Computed values

amorphous InGaZnO4 of low density (5.53 g/cm³), 24 Ga atoms, defect-free, quenched sample 6 by HSE06 on r2SCAN geometries (remark: such values missed their lab check; a learned potential made the glass) => mean size of the quadrupole coupling C_Q of ⁷¹Ga (over all) 17.1 MHz, mean size of the quadrupole coupling C_Q of ⁷¹Ga (over the 21 bonded to 4 O) 17.3 MHz, mean size of the quadrupole coupling C_Q of ⁷¹Ga (over the 3 bonded to 5 O) 15.7 MHz